First-principles data

TiO2(001) (anatase, hydroxylated, terminal OH at 4.7 nm⁻²), surface O atom (bonded to Ti, and to Al of the adsorbate; 0.1 Å below the adsorbate-free surface's top heavy atom) beside the adsorbed product of the step O-H* + AlMe2(OiPr) → O-AlMe(OiPr)* + CH4, adsorbate coverage of 0.78 per nm² | r2SCAN+rVV10 (remark: the real surface's full reconstruction is left out; the product may have lower forms) | bond length O-Ti: 1.73 Å | bond length O-Al (to the adsorbate): 1.75 Å